crystal, space group, functional, resistivity of a square wire of width 8 nm at room temperature [μΩ-cm]
RhPdCuGa, F4̄3m, DFT-PBEsol, 29.3